Calculated properties

Q: What does hybrid DFT (HSE06) give for RuNi4(110) surface (No. 87) (4.0-Å-thick slab)?
A: The density of states within about 0.2 eV of the Fermi level is 0.711 states/eV per atom.